Calculated properties

Crystal, Symmetry, System, Method, Remark, Result
O-site C with added F close to the a-Al₂O₃/a-InGaZnO₄ interface, -, distance from interface 2 into the amorphous InGaZnO₄: 6.3 Å, HSE06, one site in one model; the glass itself may hold the carrier; includes a wider rearrangement of the stack; its depth differs with its charge; this method missed its lab check, thermodynamic charge-state transition energy (+5/+3) measured from the valence band top of amorphous InGaZnO₄ 2.24 eV
amorphous In-Ga mixed oxide with a molar In-to-Ga ratio of 1:1, -, "O atom (bonded to 3 Ga; 3.03 Å from the defect) at an O vacancy with one H 3.2 Å away (charge -1; as H on metal; the missing O was bonded to 3 In and 1 Ga; the metals nearest to the vacant site are Ga at 1.7 Å, In at 1.8 Å, In at 2.5 Å, Ga at 3.6 Å and Ga at 3.7 Å)", HSE06 on r2SCAN geometries, "such values missed their lab check; a learned potential made the glass; metals trap two of the electrons, and in HSE06 such forms are almost never as stable as charge +1", ¹⁷O quadrupole coupling constant (C_Q) 5.79 MHz
glassy La₂Si₂O₇, -, "reaction La-O + NH3 → La-NH2 + H-O of one molecule with one La-O bond, minimum over the sampled bonds of this type", PBE0-D3(BJ) on r2SCAN+rVV10 geometries, "barely checked against measurements; a learned potential made the glass; probably about 0.2 eV too low, to judge by coupled cluster on molecules; the search is unsure in glasses with a metal; the attacked bond doesn't fully break", transition-state energy relative to the gas-phase molecule and pristine glass -0.04 eV
glassy LaAlO₃, -, "reaction La-O + H2 → La-H + H-O of one molecule with one La-O bond, at one 2.79 Å bond chosen for a low-lying TS, where the attacked La has 6 O neighbors and the leaving O has 4 La, at 87°, 127° and 130° to the bond", r2SCAN+rVV10, a learned potential made the glass, theoretical zone-centre energy gap of the cell prior to the molecule's arrival 4.15 eV; theoretical HOMO–LUMO gap of the reactant-complex cell at Γ 4.21 eV
"single V atom on free-standing ML 1H-WSe₂ with an in-plane Se divacancy, both vacancies in the top face at adjacent sites", -, -, r2SCAN+rVV10, not checked against measurements, "out-of-plane diffusion barrier across the sheet from the top side, from the landing site 2.81 eV; Ea for penetration of the sheet from below, from the landing site 0.73 eV"
"hydroxylated monoclinic ZrO2(001), with 7.5 bridging OH per nm²", -, "reaction O-H* + AlCl3 → O-AlCl2* + HCl (first ligand exchange), 1.07 nm² cell", transition-state theory on rev-vdW-DF2//r2SCAN+rVV10, r2SCAN+rVV10 missed its lab check on barriers; a higher saddle may lie on the way; a lower path may exist, "log10[k(100 °C)/s⁻¹], starting from the adsorbed state 4.5; log10[k(200 °C)/s⁻¹], starting from the adsorbed state 6.6; log10[k(300 °C)/s⁻¹], starting from the adsorbed state 7.9; log10[k(400 °C)/s⁻¹], starting from the adsorbed state 8.8"
monoclinic HfO2(001) on amorphous SiO2, -, O atom (bonded to 4 Hf at 2.18 to 2.23 Å; 3.1 Å from the defect's centre; 2.6 Å into the monoclinic HfO2 from the interface) at an O vacancy (charge 0; 0.8 Å into the monoclinic HfO2 from the interface) in a stack, HSE06, one small model of the interface, IAO atomic charge of oxygen in the electronic ground state -0.81 e
reaction Pt(CH3)3(Cp)* → Pt(CH2)(CH3)2(Cp)* + H* on Si-terminated PtSi(011) (axes b < a < c) precovered with 5.7 I per nm², -, simulation cell of 1.58 nm² in the surface plane, harmonic transition-state theory on rev-vdW-DF2, "this method missed its lab check on clean surfaces' barriers; the surface itself rearranges; may be too fast, as any rise to the separated fragments isn't counted", "log10(k1/s⁻¹), forward step, T = 200 °C -12.2; log10(k1/s⁻¹), forward step, T = 300 °C -8.1; log10(k1/s⁻¹), forward step, T = 400 °C -5.2"
SiO2 on Si(110), -, O atom (bonded to 2 Si at 1.61 to 1.64 Å with an angle of 149°; 2.4 Å from the defect's centre; 0.4 Å into the amorphous SiO2 from the interface) at interstitial H (charge +1; 0.6 Å into the Si from the interface) in a stack, HSE06 ΔSCF, atoms' shifts narrowly missed their lab check; one small model of the interface, ΔEB(O 1s) relative to the same atom in the defect-free system 0.81 eV
COOH adsorbed on Si/Ti-terminated C54-TiSi2(131) (axes a < b < c), -, -, rev-vdW-DF2, -, total net Bader charge summed over the adsorbate atoms -1.36 e; ΔΦ_ads at an area of 1.11 nm² per adsorbate -0.02 eV; highest harmonic vibrational frequency of the adsorbate 3464 cm^-1
gaseous SiMe3(OCH2CF3), -, "name: trimethyl(2,2,2-trifluoroethoxy)silane", G0W0@ωB97X-D3(BJ)//ωB97X-D3(BJ), not checked against measurements, "binding energy of occupied level 24 counted down from the HOMO, degenerate levels counted once 38.3 eV; binding energy of occupied level 25 counted down from the HOMO, degenerate levels counted once 40.9 eV"
luzonite Ga3AlAs4, P-43m, "interstitial Ta, an ordered alloy", r2SCAN, the spin is unsure; a lower state may be missing, Ta local moment for q = 0 (PAW sphere) 0.51 Bohr magnetons
fluorinated bixbyite In₂O₃(111) with 3.4 F/nm², -, "ligand transfer F* + GaCl3 → Cl* + GaFCl2, which hands Cl to a top In atom (originally bonded to 3 O and 3 F), lateral cell area of 1.78 nm²", HSE06-D3(BJ)//r2SCAN+rVV10, r2SCAN+rVV10 missed its lab check on barriers; a higher saddle may lie on the way; a more strongly bound state lies off this path; the reagent may bind far more strongly at the surface's O, "overall energy barrier, desorption included (largest energy rise from any state to any later state) 2.36 eV"
gas-phase dissociative ionization e⁻ + CoCp(C2Me2)(CO) → Co(C2Me2)(CO) + Cp⁺ + 2 e⁻, -, C2Me2: 2-butyne, PBE0-D3(BJ)//ωB97X-D3(BJ), not checked against measurements; the double hybrid and the other functionals disagree, thermochemical threshold Eth(0 K) 11.10 eV
Pt diffusion along the Σ11 (113)[11̄0] symmetric tilt grain boundary in fcc Ir, -, -, RPBE, the same calculation in r2SCAN missed its lab check, Pt_Ir–V_Ir pair migration barrier along [11̄0] 1.28 eV; Pt_Ir–V_Ir pair migration barrier along [332̄] 2.26 eV
Ru, P6₃/mmc, "Al-P complex formed by replacing two Ru atoms with one Al and one P, supercell, N_sites = 96", r2SCAN, "not checked against measurements; the interaction reaches far, so further shells and periodic images may matter; only an order of magnitude, with no vibrational entropy", "log₁₀ Keq for the pairing reaction X + Y ⇌ XY at 100 °C (dilute limit, concentrations normalized per host atom) 2.8; log₁₀ Keq for the pairing reaction X + Y ⇌ XY at 400 °C (dilute limit, concentrations normalized per host atom) 2.1"